Calculated properties

| formula | system | functional | remark | result |
|---|---|---|---|---|
| gas-phase reaction V(iBu)Cl3 → VCl3 + iBu | - | r2SCAN-D4//PBE0-D3(BJ) | - | enthalpy of bond dissociation at 298 K 185.5 kJ mol⁻¹ |
| gas-phase reaction Ge(NEt2)2 → Ge(NEt2) + NEt2 | - | ωB97M(2)//PBE0-D3(BJ) | not checked against measurements | enthalpy of bond dissociation at 298 K 284.8 kJ mol⁻¹ |
| gas-phase reaction SiCl2(NH2)2 → SiCl(NH2)2 + Cl | - | r2SCAN-D4//PBE0-D3(BJ) | - | enthalpy of bond dissociation at 298 K 469.0 kJ mol⁻¹ |
| the gas-phase reaction Sn(NEtMe)2 → Sn(NEtMe) + NEtMe | - | ωB97M-V//PBE0-D3(BJ) | not checked against measurements | enthalpy of bond dissociation at 298 K 247.7 kJ mol⁻¹; Gibbs free energy of reaction at 298 K and 1 bar 186 kJ mol⁻¹; Gibbs free energy of reaction at 500 K and 1 bar 143 kJ mol⁻¹; Gibbs free energy of reaction at 700 K and 1 bar 101 kJ mol⁻¹ |
| gas-phase reaction WCl2(OH)4 → WCl(OH)4 + Cl | - | r2SCAN-D4//PBE0-D3(BJ) | - | enthalpy of bond dissociation at 298 K 290.5 kJ mol⁻¹ |
| gas-phase reaction Hf(iBu)(NMe2)3 → Hf(NMe2)3 + iBu | - | r2SCAN-D4//PBE0-D3(BJ) | not checked against measurements | enthalpy of bond dissociation at 298 K 290.5 kJ mol⁻¹ |
| gas-phase reaction Ni(CO)3(SMe2) → Ni(CO)2(SMe2) + CO | - | ωB97M(2)//PBE0-D3(BJ) | this method missed its lab check | enthalpy of bond dissociation at 298 K 144.8 kJ mol⁻¹ |
| gas-phase reaction ZnHPh → ZnH + Ph | - | r2SCAN-D4//PBE0-D3(BJ) | not checked against measurements | enthalpy of bond dissociation at 298 K 319.7 kJ mol⁻¹ |
| gas-phase reaction SbMe2F → SbMe2 + F | - | ωB97M(2)//PBE0-D3(BJ) | - | enthalpy of bond dissociation at 298 K 458.4 kJ mol⁻¹ |
| the gas-phase reaction SiF3(OAc) → SiF3 + OAc | - | ωB97M(2)//PBE0-D3(BJ) | not checked against measurements | enthalpy of bond dissociation at 298 K 523.4 kJ mol⁻¹ |
| gas-phase reaction CoCl2(CO) → CoCl2 + CO | - | ωB97M-V//PBE0-D3(BJ) | this method missed its lab check; a ground state's spin is unsure | enthalpy of bond dissociation at 298 K 29.6 kJ mol⁻¹; Gibbs free energy of reaction at 298 K and 1 bar -4 kJ mol⁻¹; Gibbs free energy of reaction at 500 K and 1 bar -28 kJ mol⁻¹; Gibbs free energy of reaction at 700 K and 1 bar -52 kJ mol⁻¹ |
| the gas-phase reaction SnH3(OtBu) → SnH3 + OtBu | - | ωB97M(2)//PBE0-D3(BJ) | not checked against measurements | enthalpy of bond dissociation at 298 K 333.5 kJ mol⁻¹ |
| the gas-phase reaction Cu(nacnac)(CO) → Cu(nacnac) + CO | nacnac: N,N'-dimethyl-2,4-pentanediiminato | ωB97M(2)//PBE0-D3(BJ) | this method missed its lab check | enthalpy of bond dissociation at 298 K 152.6 kJ mol⁻¹ |
| gas-phase reaction Mo(C6H6)2 → Mo(C6H6) + C6H6 | - | CCSD(T)//PBE0-D3(BJ) | not checked against measurements | enthalpy of bond dissociation at 298 K 364.7 kJ mol⁻¹ |
| the gas-phase reaction Ti(NMe2)3(SH) → Ti(NMe2)3 + SH | - | PBE0-D3(BJ) | not checked against measurements | enthalpy of bond dissociation at 298 K 352.4 kJ mol⁻¹; reaction entropy at a temperature of 298 K and a pressure of 1 bar 147 J/(mol K) |
| gas-phase reaction SiCl3(NC4H8) → SiCl3 + NC4H8 | NC4H8: pyrrolidino | PBE0-D3(BJ) | not checked against measurements | enthalpy of bond dissociation at 298 K 380.2 kJ mol⁻¹; reaction entropy at a temperature of 298 K and a pressure of 1 bar 180 J/(mol K) |
| gas-phase reaction Ru(iPrCp)2 → Ru(iPrCp) + iPrCp | - | CCSD(T)//PBE0-D3(BJ) | not checked against measurements | enthalpy of bond dissociation at 298 K 615.8 kJ mol⁻¹ |
| the gas-phase reaction GeH3(OH) → GeH2(OH) + H | - | PBE0-D3(BJ) | - | enthalpy of bond dissociation at 298 K 333.0 kJ mol⁻¹; reaction entropy at a temperature of 298 K and a pressure of 1 bar 119 J/(mol K) |
| gas-phase reaction RhCp(C4H6) → Rh(C4H6) + Cp | C4H6: butadiene | r2SCAN-D4//PBE0-D3(BJ) | not checked against measurements | enthalpy of bond dissociation at 298 K 433.0 kJ mol⁻¹ |
| the gas-phase reaction TiCl3(OMe) → TiCl2(OMe) + Cl | - | CCSD(T)//PBE0-D3(BJ) | - | enthalpy of bond dissociation at 298 K 387.9 kJ mol⁻¹ |
| gas-phase reaction MoCl4(NH2) → MoCl4 + NH2 | - | ωB97M-V//PBE0-D3(BJ) | not checked against measurements | enthalpy of bond dissociation at 298 K 203.8 kJ mol⁻¹; Gibbs free energy of reaction at 298 K and 1 bar 155 kJ mol⁻¹; Gibbs free energy of reaction at 500 K and 1 bar 123 kJ mol⁻¹; Gibbs free energy of reaction at 700 K and 1 bar 92 kJ mol⁻¹ |
| gas-phase reaction WOCl4(NH3) → WOCl4 + NH3 | - | ωB97M(2)//PBE0-D3(BJ) | this method missed its lab check | enthalpy of bond dissociation at 298 K 98.0 kJ mol⁻¹ |
| gas-phase reaction PF5 → PF4 + F | - | PBE0-D3(BJ) | - | enthalpy of bond dissociation at 298 K 521.6 kJ mol⁻¹; reaction entropy at a temperature of 298 K and a pressure of 1 bar 159 J/(mol K) |
| gas-phase reaction Mo(EtCp)(CO)2(NO) → Mo(CO)2(NO) + EtCp | - | ωB97M(2)//PBE0-D3(BJ) | not checked against measurements; far from the other functionals | enthalpy of bond dissociation at 298 K 537.6 kJ mol⁻¹ |